DFT results

1. hexagonal CoS, (10-10) face, 14.3 Å film: HISS computed band gap 0.00 eV
2. PbZrO3 (R-3c): DFT-r2SCAN median energy of the optical transitions 6.591 eV